Simulation summary

Task: estimate the RPBE//r²SCAN+rVV10 result for initially bare Ni(100), after adsorbing 12.5 H per nm² (0.96 nm² cell) (remark: its electronic state is in doubt; r2SCAN+rVV10 missed its lab check on level shifts).
Answer: electron work function 4.87 eV and ΔΦ relative to the unmodified surface 0.09 eV

Task: estimate the rev-vdW-DF2 result for CHC adlayer on the Rh(211) surface (1.07 nm² of surface per periodic cell).
Answer: work function of the adsorbate-covered surface at 7.5 per nm² 4.09 eV and q_Bader per adsorbate (average, 7.5 nm⁻²) -0.47 e

Q: What does r²SCAN+rVV10 give for an V(100) substrate with a pseudomorphic Zn coating (3 ML thick) (remark: the slab's magnetism may be an artefact)?
A: The electron work function is 4.20 eV, the shortest adlayer–V(substrate) interatomic distance, first adlayer is 2.66 Å, the average Bader charge of the first-layer atoms is -0.36 e and the top-layer spin magnetic moment per atom (Hirshfeld, absolute value) is 0.01 μ_B.

Q: What does r²SCAN+rVV10 give for an Fe(110) substrate with a pseudomorphic V coating (1 ML film)?
A: The electron work function is 5.11 eV, the nearest-neighbour distance between first-layer atoms and substrate Fe atoms is 2.50 Å, the average Bader charge of the first-layer atoms is 0.20 e, the top-layer spin magnetic moment per atom (Hirshfeld, absolute value) is 0.27 μ_B and the top-layer d-band center, εd − EF is 0.68 eV.

Task: estimate the r²SCAN+rVV10 result for an Ag(111) substrate with a pseudomorphic Os coating (1 ML film).
Answer: electron work function 5.82 eV, nearest-neighbour distance between first-layer atoms and substrate Ag atoms 2.82 Å, average Bader charge of the first-layer atoms -0.07 e, top-layer spin magnetic moment per atom (Hirshfeld, absolute value) 1.12 μ_B and top-layer d-band center, εd − EF -0.96 eV

Q: What does rev-vdW-DF2 give for an adlayer of atomic F on Ir(111) (1.03 nm² cell)?
A: The work function of the adsorbate-covered surface at 13.6 per nm² is 8.56 eV, the q_Bader per adsorbate (average, 13.6 nm⁻²) is -0.44 e, the work function of the adsorbate-covered surface at 15.5 per nm² is 8.76 eV, the q_Bader per adsorbate (average, 15.5 nm⁻²) is -0.43 e, the work function of the adsorbate-covered surface at 17.4 per nm² is 8.69 eV and the q_Bader per adsorbate (average, 17.4 nm⁻²) is -0.43 e.

Q: What does r²SCAN give for a free-standing 0.75 nm thick (100) film of RuAl [Pm-3m] (5 atomic layers, both faces Al-terminated, with 5.6 H atoms/nm² adsorbed in an ordered layer on the top face) (remark: this method missed its lab check on elements' work functions)?
A: The WF (avg. of top and bottom faces) is 4.28 eV.

Q: What does rev-vdW-DF2 give for an adlayer of atomic N on Si-terminated MnP-type RhSi(011) (axes b < a < c) (1.58 nm² of surface per periodic cell) (remark: the surface itself rearranges; lies above a mixture of thinner and denser layers in rev-vdW-DF2)?
A: The work function of the adsorbate-covered surface at 2.5 per nm² is 4.95 eV, the q_Bader per adsorbate (average, 2.5 nm⁻²) is -1.74 e, the work function of the adsorbate-covered surface at 5.1 per nm² is 5.14 eV and the q_Bader per adsorbate (average, 5.1 nm⁻²) is -1.76 e.

Task: estimate the r²SCAN result for a freestanding NW (wire axis ∥ [10-10], D = 0.94 nm) of ruthenium (Ru) [P6_3/mmc] (periodic cell containing 24 atoms) (remark: this method missed its lab check on elements' work functions; magnetic here, unlike the bulk, perhaps spuriously).
Answer: Φ 4.30 eV

Task: estimate the r²SCAN+rVV10 result for an inhibitor layer of (diethylamino)trimethylsilane (bound by SiMe3(NEt2) → SiC7H18N* + ½ H2) on clean (110) surface of tungsten (supercell area 1.48 nm², surface density 0.7 molecules per nm²).
Answer: workfunction 3.71 eV

Q: What does r²SCAN give for a freestanding NW (wire axis ∥ [111], D = 0.56 nm) of silver (Ag) [Fm-3m] (periodic cell containing 10 atoms) (remark: this method missed its lab check on elements' work functions; partly reconstructed from the ideal cut; may not be converged in k-points)?
A: The Φ is 4.15 eV.

Task: estimate the RPBE//r²SCAN+rVV10 result for the clean Pt(111) surface after uptake of 5.0 Cl atoms/nm² (simulation cell with a 0.80 nm² cross-section parallel to the surface) (remark: r2SCAN+rVV10 missed its lab check on level shifts; r2SCAN+rVV10's magnetism here may be an artefact).
Answer: electron work function 5.34 eV and ΔΦ relative to the unmodified surface -0.16 eV

Q: What does rev-vdW-DF2 give for an adlayer of N(CH3)2 on Al/Rh-terminated RhAl(110) (1.01 nm² cell)?
A: The work function of the adsorbate-covered surface at 4.0 per nm² is 3.50 eV, the q_Bader per adsorbate (average, 4.0 nm⁻²) is -0.67 e, the work function of the adsorbate-covered surface at 4.9 per nm² is 3.81 eV, the q_Bader per adsorbate (average, 4.9 nm⁻²) is -0.67 e, the work function of the adsorbate-covered surface at 5.9 per nm² is 3.77 eV and the q_Bader per adsorbate (average, 5.9 nm⁻²) is -0.68 e.

Task: estimate the r²SCAN+rVV10 result for an Zr(0001) substrate with a pseudomorphic W coating (1 ML film) (remark: the slab's magnetism may be an artefact).
Answer: electron work function 4.76 eV, nearest-neighbour distance between first-layer atoms and substrate Zr atoms 2.64 Å, top-layer spin magnetic moment per atom (Hirshfeld, absolute value) 0.01 μ_B and top-layer d-band center, εd − EF 0.65 eV

Task: estimate the r²SCAN on rescaled PBEsol geometries result for a freestanding NW (wire axis ∥ [0001], D = 1.05 nm) of cobalt (Co) [P6_3/mmc] (periodic cell containing 33 atoms) (remark: this method missed its lab check on elements' work functions).
Answer: Φ 4.44 eV

Q: What does PBEsol on rescaled r²SCAN geometries give for a freestanding 0.84-nm-thick (10-10)-oriented thin film of molybdenum phosphide (MoP) [P-6m2] (6 atomic planes, different top and bottom terminations (top: P), ordered array of 9.7 H adatoms per nm² on the upper surface) (remark: this method missed its lab check on elements' work functions)?
A: The WF (avg. of top and bottom faces) is 4.19 eV.

Task: estimate the PBEsol on rescaled r²SCAN geometries result for a free-standing 1.48 nm thick (110) film of IrAl [Pm-3m] (7 atomic layers) (remark: this method missed its lab check on elements' work functions).
Answer: Φ 5.13 eV

Task: estimate the r²SCAN+rVV10 result for a full inhibitor layer of butyl(dimethylamino)dimethylsilane (bound by SiMe2(nBu)(NMe2) → SiC8H20N* + ½ H2) on clean (111) surface of copper (supercell area 1.48 nm², surface density 1.3 molecules per nm²).
Answer: workfunction 3.42 eV

Task: estimate the rev-vdW-DF2 result for an adlayer of atomic Br on Mo(111) (1.2 nm² cell) (remark: lies above a mixture of thinner and denser layers in rev-vdW-DF2).
Answer: work function of the adsorbate-covered surface at 2.5 per nm² 4.37 eV and q_Bader per adsorbate (average, 2.5 nm⁻²) -0.54 e

Q: What does r²SCAN+rVV10 give for pseudomorphic Au on V(100) (2 monolayers) (remark: the slab's magnetism may be an artefact)?
A: The electron work function is 5.01 eV, the shortest adlayer–V(substrate) interatomic distance, first adlayer is 2.72 Å, the average Bader charge of the first-layer atoms is -0.54 e, the top-layer spin magnetic moment per atom (Hirshfeld, absolute value) is 0.00 μ_B and the top-layer d-band center, εd − EF is -3.57 eV.

Task: estimate the rev-vdW-DF2 result for an adlayer of atomic Br on Sc/Si-terminated ScSi(010) (axes c < a < b) (1.16 nm² cell) (remark: the program warned about an electronic state).
Answer: work function of the adsorbate-covered surface at 7.7 per nm² 5.69 eV, q_Bader per adsorbate (average, 7.7 nm⁻²) -0.60 e, work function of the adsorbate-covered surface at 8.6 per nm² 5.71 eV and q_Bader per adsorbate (average, 8.6 nm⁻²) -0.58 e

Q: What does rev-vdW-DF2 give for Al(CH3)/θ-CuAl2(001), Al-terminated surface (1.46 nm² of surface per periodic cell) (remark: at best metastable in rev-vdW-DF2)?
A: The work function of the adsorbate-covered surface at 10.9 per nm² is 4.47 eV and the q_Bader per adsorbate (average, 10.9 nm⁻²) is 0.10 e.

Q: What does r²SCAN give for a freestanding 0.84-nm-thick (111)-oriented thin film of Al1 Pt1 [P2_13] (12-atomic-layer slab, asymmetrically terminated, top ending in Pt and truncated 0.87 Å above the next Al layer) (remark: this method missed its lab check on elements' work functions)?
A: The WF (avg. of top and bottom faces) is 4.71 eV.

Task: estimate the rev-vdW-DF2 result for C/C54-TiSi2(111) adlayer system with atomic C on the Si termination (1.36 nm² of surface per periodic cell) (remark: the surface itself rearranges; lies above a mixture of thinner and denser layers in rev-vdW-DF2).
Answer: work function of the adsorbate-covered surface at 8.8 per nm² 4.62 eV, q_Bader per adsorbate (average, 8.8 nm⁻²) -2.23 e, work function of the adsorbate-covered surface at 9.5 per nm² 4.62 eV and q_Bader per adsorbate (average, 9.5 nm⁻²) -2.24 e